{"compound": "Pb2ZnSe2Te", "space_group": "I-4m2, #119", "method": "MS-B86bl", "remark": "doubtful: it includes the strain energy of another functional's geometry", "enthalpy of formation [eV per atom]": -0.29}